Within DFT (PBEsol), CaNi2Si2 [I4/mmm] is found to have a smallest principal value of the phonon-limited resistivity tensor at room temperature of 11.74 μΩ cm, a ratio of the resistivity along the least conductive direction to that along the most conductive of 1.11, a phonon-limited electrical resistivity at 77 K from the Ziman formula of 1.69 μΩ cm, a temperature coefficient of resistivity (TCR) due to electron-phonon scattering at room temperature of 0.38 % per K, an electron momentum relaxation time at room temperature (Drude model) of 13.2 fs and a ħω_p (PBEsol) of 5.42 eV.

Within DFT (PBEsol), CsCl-type IrAl is found to have a smallest principal value of the phonon-limited resistivity tensor at room temperature of 3.39 μΩ cm, a ratio of the resistivity along the least conductive direction to that along the most conductive of 1.00 and an electrical resistivity of a square nanowire 8 nm wide at room temperature of 38.0 μΩ cm.

Within DFT (PBEsol), B2 YRh is found to have a smallest principal value of the phonon-limited resistivity tensor at room temperature of 7.07 μΩ cm, a ratio of the resistivity along the least conductive direction to that along the most conductive of 1.00, a phonon-limited electrical resistivity at 77 K from the Ziman formula of 1.36 μΩ cm, a temperature coefficient of resistivity (TCR) due to electron-phonon scattering at room temperature of 0.349 % per K, an electron momentum relaxation time at room temperature (Drude model) of 35.9 fs and a ħω_p (PBEsol) of 4.39 eV.

LuAuSi [P-6m2] was studied in DFT (PBEsol), where its smallest principal value of the phonon-limited resistivity tensor at room temperature equals 48.01 μΩ cm, its ratio of the resistivity along the least conductive direction to that along the most conductive equals 3.26, its phonon-limited electrical resistivity at 77 K from the Ziman formula equals 13.15 μΩ cm, its temperature coefficient of resistivity (TCR) due to electron-phonon scattering at room temperature equals 0.35 % per K, its electron momentum relaxation time at room temperature (Drude model) equals 16.2 fs and its ħω_p (PBEsol) equals 2.20 eV.

Within DFT (PBEsol), YBe2Al2 [I4/mmm] is found to have a smallest principal value of the phonon-limited resistivity tensor at room temperature of 8.08 μΩ cm, a ratio of the resistivity along the least conductive direction to that along the most conductive of 2.04, a phonon-limited electrical resistivity at 77 K from the Ziman formula of 0.76 μΩ cm, a temperature coefficient of resistivity (TCR) due to electron-phonon scattering at room temperature of 0.44 % per K, an electron momentum relaxation time at room temperature (Drude model) of 21.1 fs and a ħω_p (PBEsol) of 4.89 eV.

Within DFT (PBEsol), Sr2Cu2I [P-6m2] is found to have a smallest principal value of the phonon-limited resistivity tensor at room temperature of 13.18 μΩ cm, a ratio of the resistivity along the least conductive direction to that along the most conductive of 134.15, a phonon-limited electrical resistivity at 77 K from the Ziman formula of 3.92 μΩ cm, a temperature coefficient of resistivity (TCR) due to electron-phonon scattering at room temperature of 0.35 % per K, an electron momentum relaxation time at room temperature (Drude model) of 18.3 fs and a ħω_p (PBEsol) of 3.68 eV.

Hf2InB2 [P63/mmc] was studied in DFT (PBEsol), where its smallest principal value of the phonon-limited resistivity tensor at room temperature equals 11.57 μΩ cm, its ratio of the resistivity along the least conductive direction to that along the most conductive equals 4.21, its phonon-limited electrical resistivity at 77 K from the Ziman formula equals 2.36 μΩ cm, its temperature coefficient of resistivity (TCR) due to electron-phonon scattering at room temperature equals 0.379 % per K, its electron momentum relaxation time at room temperature (Drude model) equals 19.6 fs and its ħω_p (PBEsol) equals 4.01 eV.

Na2Tl [Cmcm] was studied in DFT (PBEsol), where its smallest principal value of the phonon-limited resistivity tensor at room temperature equals 24.55 μΩ cm, its ratio of the resistivity along the least conductive direction to that along the most conductive equals 2.70, its phonon-limited electrical resistivity at 77 K from the Ziman formula equals 8.34 μΩ cm, its temperature coefficient of resistivity (TCR) due to electron-phonon scattering at room temperature equals 0.34 % per K, its electron momentum relaxation time at room temperature (Drude model) equals 7.6 fs and its ħω_p (PBEsol) equals 4.28 eV.

Hf2SiAs3 [P-4m2] was studied in DFT (PBEsol), where its smallest principal value of the phonon-limited resistivity tensor at room temperature equals 22.48 μΩ cm, its ratio of the resistivity along the least conductive direction to that along the most conductive equals 4.57, its phonon-limited electrical resistivity at 77 K from the Ziman formula equals 4.46 μΩ cm, its temperature coefficient of resistivity (TCR) due to electron-phonon scattering at room temperature equals 0.37 % per K, its electron momentum relaxation time at room temperature (Drude model) equals 10.7 fs and its ħω_p (PBEsol) equals 3.87 eV.

Within DFT (PBEsol), CaLaMg2 [Fm-3m] is found to have a smallest principal value of the phonon-limited resistivity tensor at room temperature of 39.16 μΩ cm, a ratio of the resistivity along the least conductive direction to that along the most conductive of 1.00, a phonon-limited electrical resistivity at 77 K from the Ziman formula of 7.17 μΩ cm, a temperature coefficient of resistivity (TCR) due to electron-phonon scattering at room temperature of 0.35 % per K, an electron momentum relaxation time at room temperature (Drude model) of 9.7 fs and a ħω_p (PBEsol) of 3.58 eV.

ScAl2Si2 [P-3m1] was studied in DFT (PBEsol), where its smallest principal value of the phonon-limited resistivity tensor at room temperature equals 10.71 μΩ cm, its ratio of the resistivity along the least conductive direction to that along the most conductive equals 11.98, its phonon-limited electrical resistivity at 77 K from the Ziman formula equals 1.83 μΩ cm, its temperature coefficient of resistivity (TCR) due to electron-phonon scattering at room temperature equals 0.39 % per K, its electron momentum relaxation time at room temperature (Drude model) equals 15.8 fs and its ħω_p (PBEsol) equals 4.49 eV.

Within DFT (PBEsol), ordered LiMg0.5Zn0.5 [F-43m] is found to have a smallest principal value of the phonon-limited resistivity tensor at room temperature of 9.13 μΩ cm, a ratio of the resistivity along the least conductive direction to that along the most conductive of 1.00, a phonon-limited electrical resistivity at 77 K from the Ziman formula of 1.39 μΩ cm, a temperature coefficient of resistivity (TCR) due to electron-phonon scattering at room temperature of 0.37 % per K, an electron momentum relaxation time at room temperature (Drude model) of 10.6 fs and a ħω_p (PBEsol) of 7.11 eV.

Within DFT (PBEsol), RhAuBi4 [P4/mmm] is found to have a smallest principal value of the phonon-limited resistivity tensor at room temperature of 12.41 μΩ cm, a ratio of the resistivity along the least conductive direction to that along the most conductive of 1.01, a phonon-limited electrical resistivity at 77 K from the Ziman formula of 2.65 μΩ cm, a temperature coefficient of resistivity (TCR) due to electron-phonon scattering at room temperature of 0.343 % per K, an electron momentum relaxation time at room temperature (Drude model) of 14.1 fs and a ħω_p (PBEsol) of 5.28 eV.

Within DFT (PBEsol), ScAuGe [P63mc] is found to have a smallest principal value of the phonon-limited resistivity tensor at room temperature of 41.34 μΩ cm, a ratio of the resistivity along the least conductive direction to that along the most conductive of 2.87 and an electrical resistivity of a square nanowire 8 nm wide at room temperature of 179.0 μΩ cm.

Ba3BiO [Pm-3m] was studied in DFT (PBEsol), where its smallest principal value of the phonon-limited resistivity tensor at room temperature equals 38.11 μΩ cm, its ratio of the resistivity along the least conductive direction to that along the most conductive equals 1.00 and its electrical resistivity of a square nanowire 8 nm wide at room temperature equals 57.9 μΩ cm.

ThAuGe [P3m1] was studied in DFT (PBEsol), where its smallest principal value of the phonon-limited resistivity tensor at room temperature equals 53.10 μΩ cm, its ratio of the resistivity along the least conductive direction to that along the most conductive equals 1.66, its phonon-limited electrical resistivity at 77 K from the Ziman formula equals 15.98 μΩ cm, its temperature coefficient of resistivity (TCR) due to electron-phonon scattering at room temperature equals 0.34 % per K, its electron momentum relaxation time at room temperature (Drude model) equals 5.9 fs and its ħω_p (PBEsol) equals 3.39 eV.

Within DFT (PBEsol), ThIrAu [I4/mmm] is found to have a smallest principal value of the phonon-limited resistivity tensor at room temperature of 7.06 μΩ cm, a ratio of the resistivity along the least conductive direction to that along the most conductive of 1.68, a phonon-limited electrical resistivity at 77 K from the Ziman formula of 1.64 μΩ cm, a temperature coefficient of resistivity (TCR) due to electron-phonon scattering at room temperature of 0.35 % per K, an electron momentum relaxation time at room temperature (Drude model) of 25.9 fs and a ħω_p (PBEsol) of 4.82 eV.

Within DFT (PBEsol), LaAu [Pnma] is found to have a smallest principal value of the phonon-limited resistivity tensor at room temperature of 58.20 μΩ cm, a ratio of the resistivity along the least conductive direction to that along the most conductive of 1.36, a phonon-limited electrical resistivity at 77 K from the Ziman formula of 14.24 μΩ cm, a temperature coefficient of resistivity (TCR) due to electron-phonon scattering at room temperature of 0.34 % per K, an electron momentum relaxation time at room temperature (Drude model) of 10.7 fs and a ħω_p (PBEsol) of 2.64 eV.

Within DFT (PBEsol), PtAlO2 [R-3m] is found to have a smallest principal value of the phonon-limited resistivity tensor at room temperature of 3.06 μΩ cm, a ratio of the resistivity along the least conductive direction to that along the most conductive of 138.30, a phonon-limited electrical resistivity at 77 K from the Ziman formula of 0.79 μΩ cm, a temperature coefficient of resistivity (TCR) due to electron-phonon scattering at room temperature of 0.36 % per K, an electron momentum relaxation time at room temperature (Drude model) of 46.3 fs and a ħω_p (PBEsol) of 4.81 eV.

Within DFT (r2SCAN), CrB-type CaSi [Cmcm] is found to have a smallest principal value of the phonon-limited resistivity tensor at room temperature of 23.73 μΩ cm, a ratio of the resistivity along the least conductive direction to that along the most conductive of 2.90, a Ziman resistivity ρ_e-ph at T = 77 K (r²SCAN) of 3.75 μΩ cm, a r2SCAN relative temperature coefficient of the electron-phonon resistivity, d(ln ρ)/dT, at room temperature of 0.39 % per K, a Drude momentum relaxation time at room temperature calculated with r²SCAN of 18.2 fs and a r2SCAN plasma frequency of 2.70 eV.

ThRu2Ge2 [I4/mmm] was studied in DFT (r2SCAN), where its smallest principal value of the phonon-limited resistivity tensor at room temperature equals 12.44 μΩ cm, its ratio of the resistivity along the least conductive direction to that along the most conductive equals 3.06, its Ziman resistivity ρ_e-ph at T = 77 K (r²SCAN) equals 4.23 μΩ cm, its r2SCAN relative temperature coefficient of the electron-phonon resistivity, d(ln ρ)/dT, at room temperature equals 0.353 % per K, its Drude momentum relaxation time at room temperature calculated with r²SCAN equals 11.6 fs and its r2SCAN plasma frequency equals 4.33 eV.

Within DFT (PBEsol), RbLa3Te4 [R-3m] is found to have a smallest principal value of the phonon-limited resistivity tensor at room temperature of 53.63 μΩ cm, a ratio of the resistivity along the least conductive direction to that along the most conductive of 11.50 and an electrical resistivity of a square nanowire 8 nm wide at room temperature of 74.7 μΩ cm.

Within DFT (PBEsol), Li3IrH2 [P-3m1] is found to have a smallest principal value of the phonon-limited resistivity tensor at room temperature of 13.02 μΩ cm, a ratio of the resistivity along the least conductive direction to that along the most conductive of 287.88 and an electrical resistivity of a square nanowire 8 nm wide at room temperature of 20.4 μΩ cm.

Within DFT (PBEsol), KIrAs [P4/nmm] is found to have a smallest principal value of the phonon-limited resistivity tensor at room temperature of 40.22 μΩ cm, a ratio of the resistivity along the least conductive direction to that along the most conductive of 6.41, a phonon-limited electrical resistivity at 77 K from the Ziman formula of 10.55 μΩ cm, a temperature coefficient of resistivity (TCR) due to electron-phonon scattering at room temperature of 0.35 % per K, an electron momentum relaxation time at room temperature (Drude model) of 10.7 fs and a ħω_p (PBEsol) of 2.87 eV.

Within DFT (r2SCAN), LaOsPtSi2 [I-4m2] is found to have a smallest principal value of the phonon-limited resistivity tensor at room temperature of 9.87 μΩ cm, a ratio of the resistivity along the least conductive direction to that along the most conductive of 2.53, a Ziman resistivity ρ_e-ph at T = 77 K (r²SCAN) of 2.43 μΩ cm, a r2SCAN relative temperature coefficient of the electron-phonon resistivity, d(ln ρ)/dT, at room temperature of 0.378 % per K, a Drude momentum relaxation time at room temperature calculated with r²SCAN of 18.1 fs and a r2SCAN plasma frequency of 4.04 eV.

SrCuH3 [Pm-3m] was studied in DFT (PBEsol), where its smallest principal value of the phonon-limited resistivity tensor at room temperature equals 47.81 μΩ cm, its ratio of the resistivity along the least conductive direction to that along the most conductive equals 1.00, its phonon-limited electrical resistivity at 77 K from the Ziman formula equals 1.55 μΩ cm, its temperature coefficient of resistivity (TCR) due to electron-phonon scattering at room temperature equals 0.588 % per K, its electron momentum relaxation time at room temperature (Drude model) equals 13.2 fs and its ħω_p (PBEsol) equals 2.79 eV.

Within DFT (PBEsol), SrZnSi [P63/mmc] is found to have a smallest principal value of the phonon-limited resistivity tensor at room temperature of 42.73 μΩ cm, a ratio of the resistivity along the least conductive direction to that along the most conductive of 3.99, a phonon-limited electrical resistivity at 77 K from the Ziman formula of 8.33 μΩ cm, a temperature coefficient of resistivity (TCR) due to electron-phonon scattering at room temperature of 0.369 % per K, an electron momentum relaxation time at room temperature (Drude model) of 18.0 fs and a ħω_p (PBEsol) of 2.19 eV.

Within DFT (r2SCAN), MgCuGe [P4/nmm] is found to have a smallest principal value of the phonon-limited resistivity tensor at room temperature of 7.67 μΩ cm, a ratio of the resistivity along the least conductive direction to that along the most conductive of 1.77, a Ziman resistivity ρ_e-ph at T = 77 K (r²SCAN) of 1.36 μΩ cm, a r2SCAN relative temperature coefficient of the electron-phonon resistivity, d(ln ρ)/dT, at room temperature of 0.364 % per K, a Drude momentum relaxation time at room temperature calculated with r²SCAN of 15.1 fs and a r2SCAN plasma frequency of 6.00 eV.

NaAu2 [Fd-3m] was studied in DFT (PBEsol), where its smallest principal value of the phonon-limited resistivity tensor at room temperature equals 8.63 μΩ cm, its ratio of the resistivity along the least conductive direction to that along the most conductive equals 1.00, its phonon-limited electrical resistivity at 77 K from the Ziman formula equals 1.89 μΩ cm, its temperature coefficient of resistivity (TCR) due to electron-phonon scattering at room temperature equals 0.342 % per K, its electron momentum relaxation time at room temperature (Drude model) equals 17.7 fs and its ħω_p (PBEsol) equals 5.66 eV.

AlB2-type TaB2 was studied in DFT (PBEsol), where its smallest principal value of the phonon-limited resistivity tensor at room temperature equals 9.45 μΩ cm, its ratio of the resistivity along the least conductive direction to that along the most conductive equals 1.02, its phonon-limited electrical resistivity at 77 K from the Ziman formula equals 1.29 μΩ cm, its temperature coefficient of resistivity (TCR) due to electron-phonon scattering at room temperature equals 0.42 % per K, its electron momentum relaxation time at room temperature (Drude model) equals 6.0 fs and its ħω_p (PBEsol) equals 9.20 eV.

Within DFT (PBEsol), LaInSb2 [Cmcm] is found to have a smallest principal value of the phonon-limited resistivity tensor at room temperature of 15.63 μΩ cm, a ratio of the resistivity along the least conductive direction to that along the most conductive of 23.08, a phonon-limited electrical resistivity at 77 K from the Ziman formula of 6.25 μΩ cm, a temperature coefficient of resistivity (TCR) due to electron-phonon scattering at room temperature of 0.34 % per K, an electron momentum relaxation time at room temperature (Drude model) of 9.9 fs and a ħω_p (PBEsol) of 4.07 eV.

Within DFT (PBEsol), Hf2TlC MAX phase is found to have a smallest principal value of the phonon-limited resistivity tensor at room temperature of 8.31 μΩ cm, a ratio of the resistivity along the least conductive direction to that along the most conductive of 5.90 and an electrical resistivity of a square nanowire 8 nm wide at room temperature of 18.9 μΩ cm.